Simulation summary

* In<sub>6</sub>CPN (P-1, triclinic): PET-MAD-S 1.6 (machine-learned potential) formation energy 0.28 eV/atom
* GaAlPSb (Cm, monoclinic): mBEEF (remark: doubtful: it includes the strain energy of another functional's geometry) formation energy -0.35 eV/atom
* Ni<sub>4</sub>CuAl<sub>3</sub> (P4/mmm, tetragonal): PET-OMat-S (machine-learned potential) formation energy -0.50 eV/atom
* AsP5 (Cm): rev-vdW-DF2 formation energy 0.03 eV/atom